DFT results

| compound | space group | system | functional | remark | result |
|---|---|---|---|---|---|
| reaction AlH(CH3)2* → AlH(CH3)* + CH3* on Al-terminated RuAl(100) precovered with 1.9 tmm per nm² | - | 1.07 nm² cell, tmm: trimethylenemethane | harmonic transition-state theory on RPBE//rev-vdW-DF2 | - | log10 of the forward rate constant in s⁻¹ (200 °C) 1.4; log10 of the forward rate constant in s⁻¹ (300 °C) 3.4; log10 of the forward rate constant in s⁻¹ (400 °C) 4.9; log10 of the backward rate constant in s⁻¹ (300 °C, per site at unit coverages) 6.1; log10 of the reaction probability per collision from the gas (300 °C, if the layer doesn't block it) -7.1 |
| reaction SiF₃-SiH₂BH₃⁻ + OH⁻ in water that cleaves the Si-Si bond (cluster model of B-doped silicon) | - | 3 further explicit waters, etchant at 1 mol/L, associative path | ωB97M-V/SMD//B3LYP-D4 | this method missed its lab check; the change with temperature is unreliable; continuum solvation is poor at so high a charge | Gibbs energy barrier at 80 °C (largest rise from the reactants or any minimum reached first) 124.8 kJ/mol; log10 of the Eyring rate per bond in s⁻¹ (80 °C, 1 mol/L of etchant) -5.6 |
| polar Pca2₁ Hf₀.₅Zr₀.₅O₂ containing Lu on 6.25% of cation sites together with compensating O-site vacancies on 1.56% of O sites | - | (111) film at +2% biaxial strain, one quasi-random Hf15Zr15Lu2O63 cell, uniform polarization reversal with the polar and spacer layers swapping roles | r2SCAN+rVV10 | this method missed its lab check; real films switch at far lower fields | intrinsic coercive field from the path's steepest slope (forward) 7.9 MV/cm; intrinsic coercive field from the path's steepest slope (backward) 7.5 MV/cm |
| amorphous Ga-Zn oxide (Ga:Zn = 5:1) | - | O atom (bonded to 2 Ga and 1 Zn; 3.83 Å from the defect) at interstitial H (charge +1; as a hydroxyl; nearest metals Ga at 2.5 Å, Ga at 2.6 Å, Ga at 3.1 Å, Ga at 3.4 Å and Ga at 3.5 Å) | r²SCAN | such values missed their lab check; a learned potential made the glass | quadrupole coupling C_Q of ¹⁷O 5.20 MHz; field-gradient asymmetry η 0.31 |
| pristine Cu(111) | - | surface Cu atom (bonded to H and 9 Cu, and to Si of the adsorbate; 0.1 Å above the adsorbate-free surface's top heavy atom; one of 2 alike) beside intact adsorbed (di-sec-butylamino)silane, coverage 1.14 per nm² | r2SCAN ΔSCF on r2SCAN+rVV10 geometries | its lab check passed, but had no case like this | core-level Cu 2p3/2 binding energy (from the Fermi level, calibrated to one measured line) 933.32 eV; core-level Cu 2p3/2 binding-energy shift (relative to the substrate's own line) 0.51 eV; initial-state part of the Cu 2p3/2 shift (relative to the substrate's own line) 0.71 eV; final-state (screening) part of the Cu 2p3/2 shift (relative to the substrate's own line) -0.20 eV |
| gaseous TeCl(OtBu) | - | name: (tert-butoxo)chlorotellurium | ωB97M-V without VV10//ωB97X-D3(BJ) | - | dipole moment 2.48 D |
| the reaction acac* → CH3C(O)CHC(CH2)O* + H* on Al-terminated Ni2Al3(10-11) | - | acac: acetylacetonate | rev-vdW-DF2 | not checked against measurements | reaction energy (each species adsorbed separately) -0.67 eV |
| ZrB2 | P6/mmm | interstitial Cd | optB86b-vdW on r2SCAN geometries | not checked against measurements; may not be converged with the cell's size; it pushes an atom of B off its site | solution energy (against bulk Cd) 10.65 eV |
| the reaction TiF4(g) + 8 SiH2I2(g) → TiSi2(s) + 4 SiI4(g) + 2 SiF2(g) + 8 H2(g) | - | - | optB88-vdW//rev-vdW-DF2 | this method missed its lab check, putting depositions too far uphill | electronic reaction energy 1.88 eV; reaction free energy with each gas at 1 bar (200 °C) -0.51 eV; reaction free energy with each gas at 1 bar (300 °C) -0.95 eV; reaction free energy with each gas at 1 bar (400 °C) -1.39 eV |
| SiO₂ | P4₁2₁2, tetragonal | α-cristobalite structure, in tension along [001], other stresses relaxed | r²SCAN | - | distance between the Si-O neighbours that the load stretches most (at 0% tensile strain) 1.614 Å; distance between the Si-O neighbours that the load stretches most (at 1% tensile strain) 1.614 Å; distance between the Si-O neighbours that the load stretches most (at 2.5% tensile strain) 1.613 Å |
| TaSi2 | P6222 | free-standing 1.61 nm thick (10-10) film, 23 atomic layers, both faces Si-terminated and cut 0.66 Å above the next Si layer, 300 K, current along [0001] | r²SCAN | not checked against measurements | ballistic conductance per width 5.77 G₀/nm; ballistic conductance per cross-sectional area 0.277 ×10¹⁵ S/m²; ratio to the bulk's ballistic conductance per area 0.832; ratio to the bulk's conductivity (at the same constant relaxation time) 0.276 |
| a-Si:H with 10 at.% H (H₁₂Si₁₀₈ model) | - | reaction Si-H + HBr → Si-Br + H2 of one molecule with one Si-H bond, at one 1.5 Å bond picked as typical, with the attacked Si bonded to H at 1.50, Si at 2.38, Si at 2.39 and Si at 2.41 Å, and the leaving H to 1 Si, at the transition state | r2SCAN+rVV10 | a learned potential made the glass | imaginary wavenumber with the rest of the glass held still 35 cm-1; distance from the attacked Si to the leaving H 1.95 Å; distance from the attacked Si to the molecule's Br 2.84 Å; distance from the molecule's Br to the transferred H 2.21 Å; distance from the leaving H to the transferred H 0.80 Å |
| an N vacancy near the interface of Al2SiO5 on GaN(0001) | - | 1.5 Å into the GaN from interface 1, the Ga face, (0001), of GaN against Al2SiO5 | HISS | one site in one model; a metastable level in HSE06; the defect moves or rebonds away from this site; includes a wider rearrangement of the stack; the same calculation in HSE06 missed its lab check | transition level above valence band of GaN (+3/+2) 3.13 eV; transition level above valence band of GaN (+2/+1) 2.59 eV |
| amorphous In-Ga-Zn oxide (In:Ga:Zn = 2:3:1) | - | In atom (bonded to 5 O and 1 H; to 6 O without the defect; 2.13 Å from the defect) at an O vacancy holding one H (charge -1; as H on metal; the missing O was bonded to 2 In, 1 Ga and 1 Zn; nearest metals In at 2.1 Å, Zn at 2.1 Å, Ga at 2.3 Å, In at 2.9 Å and Ga at 3.4 Å) | HSE06 on r2SCAN geometries | such values missed their lab check, which had only other elements; a learned potential made the glass; it may ionize in a larger cell; metals trap two of the electrons, and in HSE06 such forms are almost never as stable as charge +1 | quadrupole coupling C_Q of ¹¹⁵In 350 MHz |
| amorphous oxide of In and Zn in the atomic ratio 1:2 | - | Zn atom (neighbours O at 1.95, 1.98 and 2.04 Å; H at 1.67 Å; nearest metal Zn at 2.71 Å; 1.67 Å from the defect) at an O vacancy holding one H (charge -1; as H on metal; the missing O was bonded to 4 Zn; nearest metals Zn at 1.6 Å, Zn at 1.6 Å, Zn at 1.8 Å, Zn at 2.1 Å and Zn at 3.3 Å) | LAK ΔSCF on r2SCAN geometries | not checked against measurements; a learned potential made the glass; it may ionize in a larger cell; metals trap two of the electrons, and in HSE06 such forms are almost never as stable as charge +1; without the cell's charged background, about 0.2 eV higher per unit of positive charge | core-level Zn 2p binding-energy shift (relative to its element's mean in the defect-free film) 0.02 eV |
| glassy La₂O₃ | - | reaction La-O + H2 → La-H + H-O of one molecule with one La-O bond, at one 2.44 Å bond picked for a low transition state, with the attacked La bonded to 6 O, and the leaving O to 4 La at angles of 90°, 119° and 137° to the bond, before the molecule comes | r2SCAN+rVV10 | a learned potential made the glass | Bader charge of the attacked La 2.08 e; Bader charge of the leaving O -1.41 e |
| amorphous oxide of Ga and Zn in the atomic ratio 1:1 | - | Zn atom (neighbours O at 1.87, 1.89 and 2.02 Å; nearest metal Zn at 2.65 Å; 2.58 Å from the defect) at interstitial H (charge +1; as a hydroxyl; nearest metals Zn at 2.2 Å, Ga at 2.3 Å, Zn at 2.4 Å, Zn at 2.6 Å and Ga at 2.6 Å) | r²SCAN | not checked against measurements; a learned potential made the glass; without the cell's charged background, about 0.2 eV higher per unit of positive charge; with the core hole its sign may differ | initial-state Zn 1s binding-energy shift (relative to its element's mean in the defect-free film) 1.03 eV; initial-state Zn 1s binding-energy shift (relative to the same atom without the defect) 0.78 eV |
| amorphous HfO2 between TaN(001) electrodes with 4.8 more O per nm² | - | O atom (bonded to 1 Ta at 2.10 Å and 3 Hf at 2.12 to 2.34 Å; 2.6 Å from the defect's centre; 2.0 Å into the amorphous HfO2 from the electrode's outer plane) at an O vacancy (2.0 Å into the amorphous HfO2 from the electrode's outer plane) in a stack | r²SCAN | one small model of the interface; the stack has a lower, rebuilt form; includes a wider rearrangement of the stack; atoms move off their sites | Bader charge of O (ground state) -1.37 e; gain of electrons on the atom with a core hole (in the bands within about 1 eV of the Fermi level) -0.01 |
| cathodic half-reaction [Ni(NH₃)₂(H₂O)₄]³⁺ + e⁻ → [Ni(NH₃)₂(H₂O)₄]²⁺ in aqueous medium | - | - | r2SCAN-D4/SMD//B3LYP-D4 with 12 explicit outer waters | the method's mean absolute error on like measurements is 0.30 V | standard reduction potential vs SHE 1.64 V |
| baddeleyite-type HfO₂ | - | Zr_Hf-Oᵢ associate, charge -1, spin 1/2, about C1 symmetry | HSE06 | this charge is never the stable one | net spin on all the Hf atoms -0.04 electrons; net spin on all the O atoms 1.04 electrons; net spin on all the Zr atoms 0.00 electrons |
| pristine β-Si₃N₄(0001) | - | surface N atom (bonded to 2 Si, and to Ta of the adsorbate; 0.1 Å below the adsorbate-free surface's top heavy atom) beside reacted Ta(NMe2)5 (split into C8H23N4Ta (on N and Si), H (on N) and C2H6N (on Si)), coverage 0.67 per nm² | r2SCAN+rVV10 | the surface is metastable, as it has a lower form; other products may be lower | shortest bond length N-Si 1.68 Å; longest bond length N-Si 1.78 Å; bond length N-Ta (to the adsorbate) 2.55 Å |
| monoclinic ZrO₂ | - | Nb_Zr-Si_Zr associate, charge -1, spin 1, about C1 symmetry, nucleus: O with 1 Si at 1.69 Å, 1 Zr at 2.16 Å and 1 Nb at 2.26 Å, 2.26 Å from the atom with the most spin | HSE06 | - | isotropic ¹⁷O hyperfine coupling a 1.95 MHz; axial ¹⁷O hyperfine coupling b (A∥ = a + 2b) -1.80 MHz; quadrupole coupling eQVzz/h of ¹⁷O -4.00 MHz; field-gradient asymmetry η 0.89; net spin on the atom (in its Voronoi cell) 0.059 electrons; net s spin on the atom (in its PAW sphere) -0.001 electrons |
| Ir(111), with a quarter layer of O in fcc hollows (2×2) | - | band of the bend of OH bonded to two Ir (mixed with the bend of CH bonded to two C and Ru; the lower in wavenumber of 2 such; one mode per cell) at the reacting site after the step RuCp2 → C10H9Ru* + H* (RuCp2 dissociates at a C-H bond of a ring), 1.0 nm² cell | rev-vdW-DF2 | such values missed their lab check in r2SCAN+rVV10; the product may have lower forms | harmonic wavenumber 768 cm-1 |
| rhombohedral InGaZnO₄ (R3m) with B substituting for 11.1% of the Zn (1.4×10²¹ dopants per cm³) | - | crystal with Ga and Zn in separate layers, periodic array of neutral dopants, at the undoped r2SCAN lattice, site symmetry m, no spin-orbit coupling | r²SCAN | not checked against measurements; another form is close in energy, and other methods may prefer it | Fermi level above the conduction band edge (undoped host with as many electrons in rigid bands) 1.338 eV; density of states at the Fermi level (undoped host with as many electrons in rigid bands) 2.1e+21 per eV per cm³ |
| reaction CoCp(CO)2* → Co(CO)2* + (Cp)* on Si-terminated CoSi2(111) precovered with 6.1 I per nm² | - | 1.49 nm² cell | harmonic transition-state theory on RPBE//rev-vdW-DF2 | the layer rearranges into a higher form than its reference, and a lower one may exist; the search may have missed a lower arrangement of the layer; a lower path may have been missed; only an estimate, as no saddle converged; may be too fast, as any rise to the separated fragments isn't counted; DFT didn't follow the whole path | log10 of the reaction probability per collision from the gas (300 °C, if the layer doesn't block it) -38.5 |
| monoclinic Ga₂O₃ | - | Li_Ga-Zr_Ga associate, charge 0, spin 1/2, on the Ga site with 4 O at a mean 1.84 Å and the Ga site with 6 O at a mean 2.00 Å, about C1 symmetry, nucleus: Ga with 4 O at 1.81 to 1.89 Å, 1.89 Å from the atom with the most spin | PBEsol on HSE06 geometries | the isotropic part lacks core polarization | isotropic ⁶⁹Ga hyperfine coupling a -71.4 MHz; axial ⁶⁹Ga hyperfine coupling b (A∥ = a + 2b) 1.50 MHz |
| the reaction Al(CH3)3Cl* → Al(CH3)3* + Cl* on Al-terminated NiAl(100) | - | - | r2SCAN+rVV10//rev-vdW-DF2 | this method puts whole depositions too far uphill; a bond is so stretched that an adsorbate may be little more than its pieces | reaction energy (each species adsorbed separately) -0.23 eV |
| amorphous oxide of Ga and Zn in the atomic ratio 1:2 | - | O atom (neighbours Ga at 1.87 Å (which has 4 O), Zn at 1.98 Å (4 O), Zn at 2.00 Å (4 O), Zn at 2.09 Å (4 O)), defect-free, quenched sample 2, 1 eV broadening, energy scale calibrated to ZnO's measured peak | r2SCAN with a full core hole | such values missed their lab check; a learned potential made the glass | onset of the O K-edge absorption (where the cross-section reaches 0.25 Mb) 532.63 eV; centroid of the O K-edge absorption (over 528 to 548 eV) 538.52 eV; peak energy of the O K-edge absorption (1st of 2 peaks) 534.3 eV; peak energy of the O K-edge absorption (2nd of 2 peaks) 537.4 eV |
| adsorbate-free Si₀.₅Ge₀.₅(100) with p(2×2) dimer buckling | - | one impact of a neutral 50 eV Ar atom, incident at 55° from the normal, on a line that passes 1.65 Å from Ge at the top and 1.99 Å from Ge 1.5 Å below the top, slab at 0 K, depths below the host's highest atom, negative above it | r2SCAN molecular dynamics | one trajectory, not a mean | distance from the projectile to its nearest atom (at 0.8 fs) 3.86 Å; distance from the projectile to its nearest atom (at 5 fs) 3.28 Å; distance from the projectile to its nearest atom (at 9.2 fs) 2.74 Å; distance from the projectile to its nearest atom (at 13.4 fs) 2.27 Å; distance from the projectile to its nearest atom (at 17.8 fs) 1.93 Å; distance from the projectile to its nearest atom (at 22.2 fs) 1.83 Å |
| bare RuO2(110) | - | ordered monolayer of the sulfonic acid C8H18O3S (R-SO3H → RSO3* + H*, R = octyl, H* on a surface anion), 2.55 molecules per nm², 1 per cell | optB88-vdW on rev-vdW-DF2 geometries | not checked against measurements; r2SCAN+rVV10's magnetism here may be an artefact; without spin, though the layer may be magnetic | reaction energy per molecule (from the uncoated surface and the gas, negative if favourable) -4.02 eV |
| a-InGaZnO (In:Ga:Zn = 4:1:1) | - | O atom (bonded to 3 In; 3.47 Å from the defect) at interstitial H (charge +1; as a hydroxyl; nearest metals Zn at 2.5 Å, In at 2.6 Å, In at 2.6 Å, In at 3.3 Å and Zn at 3.4 Å) | r²SCAN | such values missed their lab check; a learned potential made the glass | quadrupole coupling C_Q of ¹⁷O 5.31 MHz; field-gradient asymmetry η 0.58 |
| HfO₂ layer on the (0001) surface of GaN | - | N atom (bonded to 3 Ga at 1.90 to 1.92 Å and 1 Hf at 2.61 Å; 0.0 Å from the defect's centre; 0.9 Å into the GaN from the interface at the N face (000-1) of GaN) at an N dangling bond (backed by three Ga) (charge -1; 0.9 Å into the GaN from the interface at the N face (000-1) of GaN) in a stack | HSE06 ΔSCF | atoms' shifts narrowly missed their lab check; one small model of the interface | core-level N 1s binding-energy shift (relative to the same atom without the defect) -1.86 eV |